Crystal, Symmetry, System, Method, Remark, Direction-averaged residual resistivity per atomic percent in the dilute limit [μΩ cm per at.%]
TiSi2, Fddd, "interstitial boron (B_i), with a the shortest axis and c the longest", RPBE + defect scattering theory, not checked against measurements, 5.85